Relaxed structures from a DFT study of the aqueous cleavage of the Si-P bond of SiF3-PH2 (a cluster model of phosphorus-doped silicon) by OH⁻; 3 further explicit waters

They can include metastable forms and fragments. Learned potentials proposed many of the starting structures.

The reactants' complex (3 F, 9 H, 4 O, 1 P and 1 Si atoms, charge -1, singlet), relaxed in B3LYP-D4 in a continuum of water:
18
pbc="F F F"
F -1.5 1.446 0.582
Si -0.259 1.271 1.578
F -0.353 -0.239 2.093
F -0.624 2.166 2.854
P 1.665 1.924 0.697
O -0.072 -1.23 -1.327
O -0.108 1.204 -2.276
O 1.713 -2.224 0.302
O -2.477 -1.445 -0.324
H 2.351 1.57 1.894
H 1.873 0.675 0.057
H -0.057 -1.8 -2.109
H -0.873 1.626 -1.859
H -0.098 0.258 -1.899
H 2.046 -1.479 0.821
H 1.024 -1.816 -0.327
H -1.541 -1.358 -0.714
H -2.708 -0.548 -0.044

The products' complex (3 F, 9 H, 4 O, 1 P and 1 Si atoms, charge -1, singlet), relaxed in B3LYP-D4 in a continuum of water:
18
pbc="F F F"
F 1.54 -2.03 -0.883
Si 1.089 -1.557 0.674
F 0.644 -1.109 2.27
F 1.884 -2.857 1.293
P -0.915 2.202 1.094
O 1.117 1.228 -1.894
O -0.523 -1.732 0.239
O 1.927 -0.122 0.463
O -1.279 -0.274 -2
H -1.384 2.657 -0.167
H -1.434 0.891 0.944
H -2.04 2.689 1.814
H -1.14 -1.516 0.954
H -1.066 -0.821 -1.208
H 1.483 0.815 -1.084
H 1.856 0.483 1.217
H 0.257 0.768 -2.009
H -2.019 0.285 -1.719

An intermediate (3 F, 9 H, 4 O, 1 P and 1 Si atoms, charge -1, singlet), relaxed in B3LYP-D4 in a continuum of water:
18
pbc="F F F"
F -2.408 0.198 1.654
Si -2.081 -0.38 0.072
F -3.608 0.074 -0.377
F -1.839 -0.998 -1.52
P -1.793 -2.473 0.915
O 1.117 1.012 1.692
O -0.899 0.784 -0.115
O 2.915 0.8 -0.375
O 0.866 0.817 -2.21
H -0.698 -2.873 0.107
H -1.014 -2.129 2.049
H 3.465 1.598 -0.391
H 1.106 0.221 2.252
H -0.368 0.739 -0.948
H 1.666 0.8 -1.628
H 2.347 0.893 0.431
H 0.32 0.925 1.109
H 0.905 -0.009 -2.716

An intermediate (3 F, 9 H, 4 O, 1 P and 1 Si atoms, charge -1, singlet), relaxed in B3LYP-D4 in a continuum of water:
18
pbc="F F F"
F 0.962 -2.918 -2.187
Si 1.713 -2.887 -0.78
F 2.704 -4.136 -0.824
F 0.598 -3.256 0.299
P 1.33 0.882 0.938
O -1.365 2.794 0.998
O 2.482 -1.545 -0.48
O -3.128 1.295 -0.477
O -1.114 -0.582 -0.987
H 2.437 1.763 0.779
H 1.638 0.533 2.283
H -1.616 2.909 1.928
H 2.056 -0.679 0.033
H -1.864 0.043 -0.863
H -2.543 1.886 0.061
H -3.365 1.82 -1.256
H -0.538 2.238 1.027
H -0.385 -0.161 -0.493
